Computed values

TaFe2Si [Fm-3m]
functional: r2SCAN meta-GGA
shear modulus: 116 GPa
Young's modulus: 295 GPa

MoNb4Te4(110) surface [I4/m], slab: large
functional: the study of adsorption in HSE06+D4 (starting from r²SCAN's structures)
remark: at this coverage
adsorption energy of H by HSE06+D4: 0.50 eV
adsorption energy of OH by HSE06+D4: -0.34 eV
adsorption energy of H less that of OH by HSE06+D4: 0.85 eV